Calculated properties

Q: What does PBEsol give for CsRbZrF6 [P3m1]?
A: The electron band mass is 3.22 m_e.

Q: What does SCAN give for KLaZr2O6 [Pmm2]?
A: The electron band mass is 0.71 m_e.

Task: estimate the r²SCAN result for tetragonal Sr₂SbTaO₆ [I4/m].
Answer: electron band mass 0.52 m_e

Q: What does r²SCAN give for α-magnesium sulfate (-2.25% [010] uniaxial strain, lateral dimensions fixed)?
A: The electron band mass is 0.50 m_e.

Task: estimate the PBE+D3 result for trigonal HgZn₃S₂Se₂ [P3m1] (remark: doubtful: the gap is so narrow that the bands may be inverted).
Answer: electron band mass 0.06 m_e

Q: What does LAK give for cubic K₂AuScCl₆ [Fm3̄m]?
A: The electron band mass is 0.52 m_e.

Q: What does LDA give for triclinic Zr₂HfTiO₈ [P1] (+0.5% isotropic strain within the (100) plane)?
A: The electron band mass is 2.25 m_e.

Q: What does LDA give for SiO2 [P6222] (+0.75% uniaxial strain along [1-100])?
A: The electron band mass is 0.53 m_e.
In the lab, SiO2 (amorphous) shows an electron mass of 0.5 m_e (film, tunnelling effective mass, thermally grown thin oxide, Fowler-Nordheim tunnelling).